According to DFT (LDA), body-centered cubic Ag has a DOS near E_F (about ±0.4 eV) of 0.265 states/eV per atom, a C11 of 130.6 GPa, a C12 of 136.6 GPa and a C44 of 81.02 GPa.
At the DFT (LDA) level, NbAlF5 in C2/m (remark: doubtful: the average over energy may be far from the value at the Fermi level itself, and can even change the other way) shows a DOS near E_F (about ±0.4 eV) of 0.732 states/eV per atom.
At the hybrid DFT (HSE06) level, a neutral Ga-on-In antisite in B1 Ga1 In2 Sb4 in No. 25 (supercell of 32 atoms) shows a DOS near E_F (about ±0.4 eV) of 0.026 states/eV per atom.
According to r²SCAN+rVV10, a neutral In-on-Pd antisite (site 1 of 5) in WPd12In3 in P4/mmm (32-atom cell) has a DOS near E_F (about ±0.4 eV) of 0.492 states/eV per atom.